DFT results

Crystal & Space group & System & Functional & Specific surface energy [J/m²] \\
\hline
monoclinic Ta₂Al₃ & C2/m & (100)-oriented surface & r2SCAN & 2.03 \\
rhombohedral Ce₃Rh₄ & R3̄ & (101̄0)-oriented surface & r2SCAN & 1.15 \\
monoclinic CaY₂Se₄ & P2/m & (101̄)-oriented surface & r2SCAN & 0.51 \\
La2SbO & P4/nmm & (110) surface & r2SCAN & 0.76 \\